DFT results

[PBEsol] Si [Pm-3m, no. 221], +2.25% biaxial strain parallel to (001) (remark: doubtful: the k-mesh, or the interpolation on it, may be too coarse): energy relative to the unstrained cell = 14.86 meV/atom, mean in-plane stress, positive in tension = 5.596 GPa
[GLLB-SC] SnMgSeTe [P63mc] (remark: doubtful): electron effective mass = 0.37 m_e
[MS2] BiGaNa [C2/m, no. 12]: density of states within about 0.2 eV of the Fermi level = 0.119 states/eV per atom
[HSE06] ordered NaIn0.5Al0.5Te2 [I-4, no. 82]: formation energy = -0.77 eV/atom
[AM05] Co5Si3U [P4/mmm, no. 123], (001) biaxial strain, ε_∥ = +2.25%, ε_⊥ = 0: spin polarisation near the Fermi level = 30.51 %
[PBEsol] CoGa2SSe3 [P1, no. 1] (remark: not the ground state; doubtful: the gap is so narrow that the bands may be inverted): hole mass (harmonic mean over directions) = 1.486 m_e
[r2SCAN+D3(BJ)] LiAgSc2Se4 [I-4]: electron effective mass = 1.08 m_e
[SCAN] TaW7 [C2/m, no. 12]: density of states within about 0.2 eV of the Fermi level = 0.371 states/eV per atom
[PET-OMat-S (machine-learned potential)] La3Ru2Ge3 [C2/m]: shear modulus (Hill average) = 28.92 GPa, Young's modulus (Hill average) = 75.95 GPa, Poisson's ratio (Hill average) = 0.313, longitudinal speed of sound in a polycrystal = 3.810 km/s, transverse speed of sound in a polycrystal = 1.987 km/s, elastic Debye temperature = 230.4 K
[PET-MAD-S 1.6 (machine-learned potential)] RbK2Cu3P2 [R-3m]: lowest optical phonon at the zone centre (negative if imaginary) = 56.17 cm⁻¹
[r2SCAN+D3(BJ)] Ga5H9 [I4mm, no. 107]: onset of strong absorption (10 per μm) = 3.261 eV, reflectance at 589 nm = 14.62 %, refractive index at 589 nm = 2.238, extinction coefficient at 589 nm = 0.000, refractive index at 193 nm = 1.626, extinction coefficient at 193 nm = 1.249
[PET-MAD-S 1.6+D3(BJ) (machine-learned potential)] CdCu2Se4Si [I-42m, no. 121]: formation energy = -0.46 eV/atom